First-principles data

Ga3≡N• dangling bond near the SiO<sub>2</sub>/polar GaN interfaces, 1.1 Å into the GaN from interface 2, the N face, (000-1), of GaN against SiO2; HSE06 hybrid DFT (remark: one site in one model; this method failed its lab check on Si and SiC); E<sub>t</sub> − E<sub>v</sub> (0/-1), GaN 1.71 eV; CTL (0/-1) depth below the GaN CBM 1.50 eV; trap energy E<sub>T</sub> − E<sub>V</sub> for the 0/-1 transition, with respect to the a-SiO<sub>2</sub> valence band 2.77 eV; trap depth below the conduction band of amorphous SiO<sub>2</sub>, 0/-1 transition 4.70 eV
Ga vacancy near the interface of Al2O3 on GaN(0001), 1.6 Å into the GaN from interface 2, the N face, (000-1), of GaN against Al2O3, at a site bonded to 4 N; r2SCAN meta-GGA (remark: one site in one model; not converged with the cell's size; the same calculation in HSE06 missed its lab check); E<sub>t</sub> − E<sub>v</sub> (-2/-3), GaN 2.08 eV
an N vacancy near the interface of pseudomorphic Al0.25Ga0.75N on GaN(0001), 1.6 Å into the GaN from interface 1, the Ga face, (0001), of GaN against Al0.25Ga0.75N; TASK (remark: one site in one model; a metastable level in HSE06; the same calculation in HSE06 missed its lab check); E<sub>t</sub> − E<sub>v</sub> (+3/+2), GaN 0.04 eV